DFT results

compound; case; method; mean Born effective charge of Al [e]; mean Born effective charge of Hf [e]; mean Born effective charge of Zr [e]; mean Born effective charge of Gd [e]; mean Born effective charge of O [e]
polar orthorhombic (Pca21) Hf0.5Zr0.5O2 with Al on 3.12% of the cation sites, Gd on 3.12% of the cation sites and compensating vacancies on 1.56% of the O sites; stress-free, one quasi-random Hf15Zr15AlGdO63 cell; r2SCAN+rVV10; 3.09; 5.21; 5.29; 4.04; -2.61